Calculated properties

[LDA] FeNi7 (P-6m2) (remark: doubtful: it includes the strain energy of another functional's geometry): formation energy = 0.02 eV per atom
[HSE06] PdNiCu4 (P4/mmm) (remark: doubtful: it includes the strain energy of another functional's geometry): formation energy = -0.01 eV per atom
[PBEsol] Pd3In2As (Cmc2_1): formation energy = -0.46 eV per atom
[PET-OMat-S (machine-learned potential)] LaCuAlSi2 (I-4m2): formation energy = -0.49 eV per atom